{"formula": "isolated neutral Be–V diatomic system", "case": "state: lowest found, energy reference: free atoms", "xc": "scalar-relativistic ωB97M-V", "remark": "not checked against measurements", "interaction energy (0.07 Å apart) [eV]": 11607.9, "interaction energy (0.1 Å apart) [eV]": 6851.2, "interaction energy (0.125 Å apart) [eV]": 4822.2, "interaction energy (0.15 Å apart) [eV]": 3569.3, "interaction energy (0.2 Å apart) [eV]": 2127.6, "interaction energy (0.25 Å apart) [eV]": 1345.6}
{"formula": "polar o-HfO2 with 3.12% of the cations replaced by Mg and 1.56% of the O sites left vacant as compensation", "case": "film orientation (111), biaxial strain -3%, alloy model: one Hf31MgO63 SQS, domain state: single, tensor axes: 1 = long axis, 3 = P direction from the fluorite reference", "xc": "r2SCAN+rVV10", "remark": "not checked against measurements", "piezoelectric constant e33 [C/m²]": -1.93, "piezoelectric constant e31 [C/m²]": -0.99, "piezoelectric constant e32 [C/m²]": -1.58, "piezoelectric constant e15 [C/m²]": -0.12, "piezoelectric constant e24 [C/m²]": 0.70}
{"formula": "low-density amorphous InGaZnO4 (5.24 g/cm³)", "case": "O atom (neighbours Ga at 1.86 Å (which has 4 O), In at 2.08 Å (4 O), In at 2.12 Å (5 O); 2.5 Å from the defect) at an O vacancy (charge +1; the missing O was bonded to 1 In and 2 Zn; nearest metals Zn at 2.0 Å, In at 2.2 Å, Zn at 2.9 Å, Ga at 3.1 Å and Ga at 3.3 Å)", "xc": "r2SCAN", "remark": "not checked against measurements; a learned potential made the glass; it may ionize in a larger cell; this form is never the stable one in HSE06", "isotropic ¹⁷O hyperfine coupling [MHz]": -110, "principal ¹⁷O hyperfine value (smallest in size) [MHz]": -104, "principal ¹⁷O hyperfine value (middle in size) [MHz]": -105, "principal ¹⁷O hyperfine value (largest in size) [MHz]": -121}
{"formula": "orthorhombic Pca2_1 HfO2 with Y and Gd on 6.25% and 6.25% of the cation sites and compensating V_O on 3.12% of the O sites", "case": "zero external stress, random alloy modelled by one Hf28Y2Gd2O62 SQS", "xc": "r2SCAN+rVV10", "effective coordination number of O": 3.3, "mean bond length of O [Å]": 2.137}
{"formula": "amorphous In-Ga-Zn oxide (In:Ga:Zn = 2:2:1)", "case": "O atom (bonded to 3 In and 1 Zn at 2.09 to 2.26 Å), defect-free, quenched sample 4", "xc": "HSE06 on r2SCAN geometries", "remark": "such values missed their lab check; a learned potential made the glass; the sign means little, as η is near 1", "quadrupole coupling C_Q of ¹⁷O [MHz]": -2.07}
{"formula": "the reaction Rh(acac)3* → Rh(CH3C(O)CHC(CH2)O)(acac)2* + H* on Rh(111) precovered with 5.1 O per nm²", "case": "1.57 nm² cell, acac: acetylacetonate", "xc": "optB88-vdW//rev-vdW-DF2", "remark": "the same calculation in rev-vdW-DF2 missed its lab check on clean surfaces' barriers; any barrier to entering the layer is left out", "energy of the transition state relative to the gas-phase reactant [eV]": -1.27}
{"formula": "dimer-reconstructed (100) face of Si0.5Ge0.5 with OH bound to each dimer's silicon atom and H to its germanium partner, alternating sides along the row", "case": "etch step (*Ge)2(*GeH)Si(OH) + HF(g) + HF(g) → (*Ge)2(*GeH)SiF + HF(g) + H2O(g) (HF replacing OH, with a second HF as the proton's relay), Si site with initial bond lengths Si-O 1.66 Å and Si-Ge 2.39, 2.39, 2.46 Å, breaking the 1.66 Å bond, 1.22 nm² cell", "xc": "r2SCAN+rVV10", "remark": "one random arrangement of the alloy", "Si-F distance at the transition state (a bond that the reaction forms) [Å]": 2.13, "F-H distance at the transition state (a bond that the reaction forms) [Å]": 1.08, "O-H distance at the transition state (a bond that the reaction forms) [Å]": 1.06, "F-H distance at the transition state (a bond that the reaction breaks, shorter of two) [Å]": 1.22, "F-H distance at the transition state (a bond that the reaction breaks, longer of two) [Å]": 1.35, "Si-O distance at the transition state (a bond that the reaction breaks) [Å]": 1.82}
{"formula": "CsCl-type RuAl(110) / 4 atomic planes of bcc Mo(110) / CsCl-type RuAl(110) junction", "case": "layers bottom-up, 2:4:2 surface cells, max. strain 3.5%, close-packed directions parallel", "xc": "r2SCAN", "remark": "an idealized interface", "interlayer spacing (between the Mo and the upper RuAl) [Å]": 2.22, "shortest Mo-Al distance (between the Mo and the upper RuAl) [Å]": 2.78, "shortest Mo-Ru distance (between the Mo and the upper RuAl) [Å]": 2.60}
{"formula": "the reaction CH3C(CH2)(CH3)N* → CH3C(CH2)CH3* + N* on N-terminated ε-TaN(10-11)", "xc": "harmonic transition-state theory on optB88-vdW//rev-vdW-DF2", "remark": "the same calculation in rev-vdW-DF2 missed its lab check on barriers", "log10 of the forward rate constant in s⁻¹ (200 °C)": 6.7, "log10 of the forward rate constant in s⁻¹ (300 °C)": 7.9, "log10 of the forward rate constant in s⁻¹ (400 °C)": 8.7, "log10 of the backward rate constant in s⁻¹ (300 °C, per site at unit coverages)": 4.2}
{"formula": "gaseous Co(OMe)", "case": "name: methoxocobalt", "xc": "ωB97X-D3(BJ)", "remark": "a ground state's spin is unsure", "Co-O distance [Å]": 1.772}
{"formula": "one Al atom on free-standing monolayer 1H-WSe2 with two neighbouring Se vacancies in the upper face", "xc": "r2SCAN+rVV10", "remark": "not checked against measurements", "barrier to pass through the sheet from where it lands (from above) [eV]": 2.80, "barrier to pass through the sheet from where it lands (from below) [eV]": 1.67}
{"formula": "P63mc ZnO containing 2.6×10²¹ cm⁻³ of Cd_Zn substitutional defects (6.25% of Zn sites)", "case": "neutral dopants arranged periodically, fixed undoped r2SCAN cell, without spin-orbit interaction", "xc": "HSE06 on r2SCAN geometries", "remark": "not checked against measurements", "number of free carriers per dopant in the host's bands": 0.00, "calculated band gap of the undoped host [eV]": 2.514, "calculated gap between the doped cell's filled and empty bands (at the sampled k-points) [eV]": 2.373}